[r²SCAN+rVV10] Co3Ge2 [R-3m]: formation energy = -0.04 eV per atom
[HSE06 hybrid DFT] AlCu2Ru [F-43m]: formation energy = -0.20 eV per atom
[TM] MgRuIrGa [F-43m]: formation energy = -0.28 eV per atom
[optB88-vdW] PtRuTi [P63/mmc] (remark: doubtful: it includes the strain energy of another functional's geometry): formation energy = -0.66 eV per atom
[r2SCAN meta-GGA] Na4Fr4TeSe3 [I4mm]: formation energy = -1.25 eV per atom
[RPA@r²SCAN] BaNaSb [F-43m]: formation energy = -0.94 eV per atom
[PET-OMAD-S (machine-learned potential)] SnZnPb2S4 [Pmm2]: formation energy = -0.48 eV per atom
[HSE06 hybrid DFT] Cd2Nb [P6/mmm]: formation energy = 0.34 eV per atom
[rVV10] PtTiSSe3 [P3m1]: formation energy = -0.73 eV per atom
[HSE06 hybrid DFT] Hf2Nb3N4 [P-3m1] (remark: doubtful: it includes the strain energy of another functional's geometry): formation energy = -1.33 eV per atom
[DFT (PBEsol)] CdUNAs [R-3m]: formation energy = -0.73 eV per atom
[r2SCAN meta-GGA] Zn2CaRbKSe4 [Cm]: formation energy = -1.39 eV per atom